monoclinic Ni3Se4O10Cl2 (C2/m), neutral V_Ni center (site 2 of 2), periodic cell with 38 atoms
functional: DFT (r2SCAN)
remark: not the ground state
theoretical widest gap near the Fermi level: 1.736 eV
theoretical gap between filled and empty levels: 0.368 eV

monoclinic Ti8C2N (C2/m), (001)-oriented surface, 13.4 Å thick film
functional: DFT (r2SCAN)
surface energy: 1.95 J/m2